Sc₃Ga₂Al₃P₈ (space group Cmm2, orthorhombic), -0.8% biaxial strain in the (001) plane by PET-MAD-S 1.6 (machine-learned potential) => energy relative to the unstrained cell 0.902 meV/atom, mean in-plane stress, positive in tension -0.788 GPa
Ti₅Ni₃ (space group P4/mmm, tetragonal), -1.2% biaxial strain in the (001) plane by MEAM (force field) => energy relative to the unstrained cell 1.800 meV/atom, mean in-plane stress, positive in tension -1.705 GPa
TiCo₂Al₂ (space group R3m, rhombohedral), -3% uniaxial strain along [0001] by EAM (force field) (remark: doubtful: it relaxed to a cell whose proportions differ from the given one's by over 8%) => energy relative to the unstrained cell 6.359 meV/atom, uniaxial stress, positive in tension -4.639 GPa
beta-BeO, +3% biaxial strain in the (100) plane by Tersoff (force field) => energy relative to the unstrained cell 20.10 meV/atom, mean in-plane stress, positive in tension 12.85 GPa
SbAs₅S₃Se₆ (space group Cm, monoclinic), +3% uniaxial strain along [100] by PET-OMAD-S+D3(BJ) (machine-learned potential) => energy relative to the unstrained cell 3.680 meV/atom, uniaxial stress, positive in tension 1.909 GPa
UGe₂ (space group Cmmm, orthorhombic), +4.5% biaxial strain in the (100) plane, other dimensions held by PET-OMat-S (machine-learned potential) => energy relative to the unstrained cell 44.17 meV/atom, mean in-plane stress, positive in tension 7.072 GPa
CuPTe₃ (space group P4₂/mnm, tetragonal), -2.25% biaxial strain in the (001) plane by MACE-MPA-0 (machine-learned potential) => energy relative to the unstrained cell 1.978 meV/atom, mean in-plane stress, positive in tension -0.571 GPa
C₆Cl₂N₂S₄ (space group P2₁/c, monoclinic), +2.4% biaxial strain in the (001) plane, other dimensions held by PET-OMat-S+D3(BJ) (machine-learned potential) => energy relative to the unstrained cell 1.282 meV/atom, mean in-plane stress, positive in tension 0.470 GPa
Nb₂MoRu₄Ag (space group P4/mmm, tetragonal), -3% biaxial strain in the (001) plane, other dimensions held by MACE-MPA-0 (machine-learned potential) (remark: doubtful: it relaxed to a cell whose proportions differ from the given one's by over 8%) => energy relative to the unstrained cell 48.64 meV/atom, mean in-plane stress, positive in tension -17.95 GPa
MgCuZn2Se4 (space group I-42m), +2% uniaxial strain along [100] by DFT-r2SCAN => energy relative to the unstrained cell 0.720 meV/atom, uniaxial stress, positive in tension 0.459 GPa
NiOF3 (space group C2/m), -1.6% uniaxial strain along [010] by r2SCAN+rVV10 (remark: doubtful) => energy relative to the unstrained cell 1.113 meV/atom
PbTi₃O₇ (space group P2₁/m, monoclinic), -3% uniaxial strain along [010] by DFT-r2SCAN => energy relative to the unstrained cell 8.127 meV/atom, uniaxial stress, positive in tension -6.928 GPa
GaNbO4 (space group C2/m), +1.5% biaxial strain in the (001) plane by MACE-MPA-0 (machine-learned potential) => energy relative to the unstrained cell 5.106 meV/atom, mean in-plane stress, positive in tension 4.057 GPa
Cu₄ZnHgSn₂Se₆Te₂ (space group Cm, monoclinic), -1.5% uniaxial strain along [010] by DFT-r2SCAN => energy relative to the unstrained cell 1.162 meV/atom, uniaxial stress, positive in tension -0.951 GPa
CdHg₂ZnTe₄ (space group I4̄, tetragonal), +1.6% biaxial strain in the (001) plane, other dimensions held by SevenNet-l3i5 (machine-learned potential) => energy relative to the unstrained cell 4.115 meV/atom, mean in-plane stress, positive in tension 1.145 GPa
Eu2H3Cl (space group P-3m1), +1.6% biaxial strain in the (0001) plane by PET-OMat-S (machine-learned potential) => energy relative to the unstrained cell 2.598 meV/atom, mean in-plane stress, positive in tension 1.577 GPa